Simulation summary

PET-OMAD-S (machine-learned potential) run on ordered W0.75Mo0.25 (space group C2/m, No. 12), ordered R-3m structure finished: average volume per atom = 15.6 Å³ per atom
PET-OMat-S+D3(BJ) (machine-learned potential) run on BiSbSe2I2 (space group Pmn21), -0.75% biaxial strain in the (010) plane finished: average volume per atom = 31.0 Å³ per atom
SevenNet-l3i5 (machine-learned potential) run on SrMn2P2 (space group P-3m1) finished: average volume per atom = 18.4 Å³ per atom
DFT-PBE run on TaSi3C2Ge2 (space group Pm) finished: average volume per atom = 14.6 Å³ per atom
SevenNet-l3i5 (machine-learned potential) run on ordered Sn0.2Si0.3Ge0.5 (space group R3m, No. 160), -3% uniaxial strain parallel to [1-100] finished: average volume per atom = 24.5 Å³ per atom
DFT-r2SCAN run on PbSn3O8 (space group Cmmm) finished: average volume per atom = 12.6 Å³ per atom
MACE-MPA-0 (machine-learned potential) run on YScTa2O8 (space group P2), -1.6% uniaxial strain along [010] finished: average volume per atom = 12.5 Å³ per atom
PET-MAD-S 1.6 (machine-learned potential) run on ZrNb2N3 (space group Immm, No. 71), (001) plane strained biaxially by +1% finished: average volume per atom = 11.4 Å³ per atom